DFT results

LuB3O6 [R3] by r2SCAN => theoretical density 6.36 g cm⁻³, energy of cohesion 6.83 eV/atom